calcium fluoride in P4_2/mnm, tetragonal (+2.4% biaxial strain in the (001) plane) was studied in DFT (PBE), where its wavenumber of the lowest-lying optical phonon at the Brillouin zone centre (negative if imaginary) equals 77.89 cm^-1, its relative permittivity εr (electronic contribution, averaged over directions) equals 2.054, its directionally averaged long-wavelength refractive index equals 1.433 and its ne − no equals 0.032. As measured, CaF2 (Fm-3m) has a size of the birefringence of 0.0025 (evaporated film, from columnar microstructure, optic axis normal to film). As measured, unstrained CaF2 (Fm-3m) has an electronic permittivity of 2.05 and a refractive index of 1.43 (typical value). A freestanding sheet of Mg2H2O3 (+1.5% biaxial strain in its plane) was studied in PET-OMat-S+D3(BJ) (machine-learned potential), where its wavenumber of the lowest-lying optical phonon at the Brillouin zone centre (negative if imaginary) equals 136.8 cm^-1. Within PBEsol+U, Zn2SeTe in P3m1 is found to have a wavenumber of the lowest-lying optical phonon at the Brillouin zone centre (negative if imaginary) of 44.18 cm^-1. Within DFT (PBEsol), ordered ZnTe0.75S0.25 in P-43m, cubic (-2.4% biaxial strain in the (001) plane) is found to have a wavenumber of the lowest-lying optical phonon at the Brillouin zone centre (negative if imaginary) of 54.46 cm^-1. Within DFT (PBEsol), γ-P3N5 in Imm2 (+2.4% biaxial strain in the (001) plane, other dimensions held) is found to have a wavenumber of the lowest-lying optical phonon at the Brillouin zone centre (negative if imaginary) of 227.9 cm^-1, a relative permittivity εr (electronic contribution, averaged over directions) of 5.380 and a directionally averaged long-wavelength refractive index of 2.319. ordered InGa0.5Al0.5Se3 in Cm, monoclinic was studied in MACE-MPA-0 (machine-learned potential), where its wavenumber of the lowest-lying optical phonon at the Brillouin zone centre (negative if imaginary) equals 38.23 cm^-1. CrB in Cmcm (-1% uniaxial strain along [010]) was studied in DFT (PBEsol), where its wavenumber of the lowest-lying optical phonon at the Brillouin zone centre (negative if imaginary) equals 289.1 cm^-1. Within DFT (r2SCAN), tungsten trioxide in Pm-3m, cubic (-2% uniaxial strain along [110]) is found to have a wavenumber of the lowest-lying optical phonon at the Brillouin zone centre (negative if imaginary) of -284.6 cm^-1. Within DFT (PBE), cubic strontium fluoride is found to have a wavenumber of the lowest-lying optical phonon at the Brillouin zone centre (negative if imaginary) of 195.5 cm^-1. Within PBE+D3(BJ), ordered AlTe0.25Se0.5S0.25 in P3m1, trigonal (+0.75% biaxial strain in the (0001) plane) is found to have a wavenumber of the lowest-lying optical phonon at the Brillouin zone centre (negative if imaginary) of 23.18 cm^-1, a relative permittivity εr (electronic contribution, averaged over directions) of 7.111 and a directionally averaged long-wavelength refractive index of 2.667. CoPtNi2Si4 in P2_1/m, monoclinic was studied in SevenNet-0 (machine-learned potential), where its wavenumber of the lowest-lying optical phonon at the Brillouin zone centre (negative if imaginary) equals 53.00 cm^-1. Within SevenNet-l3i5 (machine-learned potential), Li3Bi2PS6 in P-3m1, trigonal is found to have a wavenumber of the lowest-lying optical phonon at the Brillouin zone centre (negative if imaginary) of -257.7 cm^-1. CaAl2ZrO6 in R32, rhombohedral was studied in DFT (PBE), where its wavenumber of the lowest-lying optical phonon at the Brillouin zone centre (negative if imaginary) equals -198.6 cm^-1, its relative permittivity εr (electronic contribution, averaged over directions) equals 4.524, its directionally averaged long-wavelength refractive index equals 2.127 and its ne − no equals -0.014. ordered AlTe0.5Se0.25S0.25 in P3m1, trigonal (at 2 GPa) was studied in PBE+D3(BJ), where its wavenumber of the lowest-lying optical phonon at the Brillouin zone centre (negative if imaginary) equals 31.71 cm^-1. GeSiO4 in Cmmm (-0.8% uniaxial strain along [100]) was studied in DFT (PBEsol), where its wavenumber of the lowest-lying optical phonon at the Brillouin zone centre (negative if imaginary) equals 179.0 cm^-1 and its relative permittivity εr (electronic contribution, averaged over directions) equals 3.879. Y2Sc3N5 in C2/m, monoclinic was studied in PET-MAD-S 1.6 (machine-learned potential), where its wavenumber of the lowest-lying optical phonon at the Brillouin zone centre (negative if imaginary) equals 148.8 cm^-1. Al3Se2S in Cm was studied in PET-OMat-S+D3(BJ) (machine-learned potential), where its wavenumber of the lowest-lying optical phonon at the Brillouin zone centre (negative if imaginary) equals 50.50 cm^-1. MgGeSe2 in P3m1, trigonal was studied in PET-MAD-S 1.6 (machine-learned potential), where its wavenumber of the lowest-lying optical phonon at the Brillouin zone centre (negative if imaginary) equals 82.34 cm^-1. Within PET-OMat-S (machine-learned potential), PdNiZn2 in P4/mmm is found to have a wavenumber of the lowest-lying optical phonon at the Brillouin zone centre (negative if imaginary) of 137.3 cm^-1. Within SevenNet-0+D3(BJ) (machine-learned potential), tetragonal barium titanate (+1.2% uniaxial strain along [001]) is found to have a wavenumber of the lowest-lying optical phonon at the Brillouin zone centre (negative if imaginary) of -52.99 cm^-1. Within PET-OMat-S (machine-learned potential), dicobalt silicide in Fm-3m, cubic is found to have a wavenumber of the lowest-lying optical phonon at the Brillouin zone centre (negative if imaginary) of 236.6 cm^-1. A freestanding sheet of ordered InSe0.5S0.5 was studied in DFT (PBE), where its wavenumber of the lowest-lying optical phonon at the Brillouin zone centre (negative if imaginary) equals 39.50 cm^-1. Within DFT (r2SCAN), ordered Ge0.25Si0.75 in R3m, rhombohedral (+2% biaxial strain in the (0001) plane, other dimensions held) is found to have a wavenumber of the lowest-lying optical phonon at the Brillouin zone centre (negative if imaginary) of 102.7 cm^-1. Within PET-OMAD-S (machine-learned potential), niobium digermanide in I4/mmm, tetragonal is found to have a wavenumber of the lowest-lying optical phonon at the Brillouin zone centre (negative if imaginary) of 160.4 cm^-1. Within MACE-MPA-0 (machine-learned potential), NbW2Si6 in C222, orthorhombic is found to have a wavenumber of the lowest-lying optical phonon at the Brillouin zone centre (negative if imaginary) of 128.6 cm^-1. Within DFT (r2SCAN), hexagonal close-packed rhodium is found to have a wavenumber of the lowest-lying optical phonon at the Brillouin zone centre (negative if imaginary) of 151.4 cm^-1. ordered Sc0.8Ga0.2N in C2/m, monoclinic was studied in PET-MAD-S 1.6 (machine-learned potential), where its wavenumber of the lowest-lying optical phonon at the Brillouin zone centre (negative if imaginary) equals 108.8 cm^-1. Within PET-OMat-S (machine-learned potential), IrCu in Cmmm, orthorhombic is found to have a wavenumber of the lowest-lying optical phonon at the Brillouin zone centre (negative if imaginary) of -68.67 cm^-1. Within SevenNet-0 (machine-learned potential), a freestanding sheet of GeSSe is found to have a wavenumber of the lowest-lying optical phonon at the Brillouin zone centre (negative if imaginary) of 98.35 cm^-1. Ru2CoAg in Pmmm was studied in MACE-MPA-0 (machine-learned potential), where its wavenumber of the lowest-lying optical phonon at the Brillouin zone centre (negative if imaginary) equals 111.4 cm^-1. ordered Hf0.5Ti0.5S2 in P2/m, monoclinic (+2.25% shear strain between [010] and [001]) was studied in PBE+D3(BJ), where its wavenumber of the lowest-lying optical phonon at the Brillouin zone centre (negative if imaginary) equals -80.42 cm^-1. Sn2GeSi in P3m1 was studied in PET-OMAD-S (machine-learned potential), where its wavenumber of the lowest-lying optical phonon at the Brillouin zone centre (negative if imaginary) equals 41.90 cm^-1.